Calculated properties

Cd$_3$S$_2$Te in Fdd2, (010) surface plane, 6.4 Å slab
functional: HSE06
average nearest-neighbor distance ⟨d$_{NN}$⟩: 2.540 angstrom
height difference between the highest and lowest nuclei in the film: 5.088 angstrom
shortest interatomic distance d$_{min}$: 2.471 angstrom

AgAuNi$_6$In$_2$ in Cm
functional: PBEsol
DOS near E$_F$ (about ±0.4 eV): 1.060 states/eV per atom
ΔE$_{mix}$ vs. P-1 AgNi$_3$In and P-1 AuNi$_3$In: -3.292 meV/atom

CsLiTeBr$_4$Cl$_2$ in C2
functional: AM05
remark: doubtful
hole effective mass m$_h$* harmonically averaged over directions: 5.929 m_0

Pd$_2$Au$_2$AgCu$_2$ in C2/m, (001) surface plane, 5.9 Å slab
functional: BEEF-vdW
remark: doubtful
DOS near E$_F$ (about ±0.2 eV): 0.322 states/eV per atom

Rb4KF5 in I4/m, (001) surface, 11.1 Å film
functional: rev-vdW-DF2
VBM depth below vacuum: 5.85 eV

BaPtIn3 in I4mm
functional: v2-sregTM
calculated VBM–CBM gap: 0.00 eV

BeHg$_2$PbS$_4$ in P-42m
functional: r2SCAN
formation energy per atom: -0.42 eV/atom

BaMgBiH in P4/nmm, (100) surface plane, 9.4 Å slab
functional: HSEsol
calculated VBM–CBM gap: 1.54 eV

Ti$_3$Cu$_2$Ga in P4/mmm, (110) surface plane, 5.9 Å slab
functional: r2SCAN
DOS near E$_F$ (about ±0.2 eV): 1.160 states/eV per atom

Cs$_2$PdH$_2$ in Pnnm, (001) surface plane, 16.3 Å slab
functional: LDA
electron affinity: 1.54 eV

MgTiTa in P4/nmm, Al substituting for Mg, 12.5% Al
functional: PBEsol
DOS near E$_F$ (about ±0.4 eV): 0.976 states/eV per atom

LiYPo$_2$ in R-3m, neutral Y vacancy defect (Vac$_{\mathrm{Y}}$), 28-atom simulation cell, with respect to the elemental phases
functional: SCAN
remark: doubtful: it includes the strain energy of another functional's geometry
E$_{form}$: 5.39 eV

Ni2AgCuIn8 in P422, Au substituting for Ni (site 2 of 2), 1 in 4
functional: AM05
remark: doubtful: it includes the strain energy of another functional's geometry
substitution energy: -0.02 eV

Mg2HgZn2Te5 in Imm2, (100) surface, 4.4 Å film
functional: HSE06
surface energy σ: 0.21 J m-2

VInO$_3$ in R3c
functional: HSEsol
highest spin magnetic moment among all atomic sites: 1.867 Bohr magnetons

CdBiS$_2$Cl in C2/m, Te-on-Cl substitution (Te$_{\mathrm{Cl}}$), site fraction 1/6
functional: HSE06
unit cell dimension a: 13.01 angstrom
b: 3.987 angstrom
c-axis length: 9.712 angstrom
⟨d⟩ from the doped site to its 2 NNs: 2.912 angstrom
relative change in volume per atom: 2.343 %

RuIr$_4$ in R-3m, (10-11) surface plane, 4.7 Å slab
functional: PET-OMAD-S (machine-learned potential)
surface energy σ: 2.98 J m-2

Nb2Te3 in C2/m, (010) surface, 7.3 Å film
functional: PBEsol
average nearest-neighbor distance ⟨d$_{NN}$⟩: 2.690 angstrom
height difference between the highest and lowest nuclei in the film: 6.378 angstrom
shortest interatomic distance d$_{min}$: 2.585 angstrom

SrAs in P-6m2, neutral He interstitial, 32-atom cell
functional: r2SCAN
calculated largest energy gap near the Fermi level: 0.261 eV
calculated occupied-unoccupied gap: 0.261 eV

TaPd$_6$Bi in P4/mmm, neutral Pd vacancy defect (Vac$_{\mathrm{Pd}}$) (next to 8 Pd and 4 Ta), 32-atom simulation cell, with respect to the elemental phases
functional: optB88-vdW
remark: doubtful: it includes the strain energy of another functional's geometry
E$_{form}$: 1.49 eV

Zr$_5$Ni$_4$Al in P4/m
functional: r²SCAN+rVV10
DOS near E$_F$ (about ±0.4 eV): 0.712 states/eV per atom

CaCu3O4 in Cmmm, Ba substituting for Ca, 1 in 4
functional: r²SCAN+D3(BJ)
substitution energy: 0.90 eV

CaCr$_2$B$_6$ in Immm, neutral B vacancy defect (Vac$_{\mathrm{B}}$) (site 2 of 2), 27-atom simulation cell, with respect to the elemental phases
functional: PBEsol
E$_{form}$: 2.88 eV

SrMgZn in P-6m2
functional: PBEsol
elastic tensor component C$_{13}$: 21.10 GPa
elastic tensor component C$_{33}$: 28.83 GPa
elastic tensor component C$_{44}$: 16.97 GPa
ν (Hill average): 0.307
longitudinal acoustic velocity (polycrystalline average): 3.598 km s⁻¹
polycrystalline transverse sound velocity: 1.899 km s⁻¹